First-principles data

TASK predicts that Si on Hf's site near the interface of amorphous HfO2 on amorphous InGaZnO4 (2.6 Å into the amorphous HfO2 from interface 1) (remark: one site in one model; a metastable level in HSE06; includes a wider rearrangement of the stack; involves a charge at which the stack's own anions bond to each other; the same calculation in HSE06 missed its lab check) has a defect level (+2/+1) above E_V of a-InGaZnO4 of 0.84 eV.

TASK gives Cl interstitial near the amorphous SiO2/amorphous InGaZnO4 interface (amorphous InGaZnO4 layer, 0.1 Å away from interface 2, bonded to 1 oxygen when the charge is +1, and to 1 indium and 1 silicon when it is -1) (remark: one site in one model; one charge is only metastable; the glass itself may hold the carrier; the same calculation in HSE06 missed its lab check) a defect level (0/-1) above E_V of a-InGaZnO4 of -0.04 eV.

HISS gives substitutional N on an O site near the amorphous Al2O3/amorphous InGaZnO4 interface (within non-crystalline InGaZnO4, 0.2 Å from interface no. 1) (remark: one site in one model; one charge is only metastable; the glass itself may hold the carrier; includes a wider rearrangement of the stack; its depth differs with its charge; the same calculation in HSE06 missed its lab check) a defect level (+4/+3) above E_V of a-InGaZnO4 of 3.87 eV.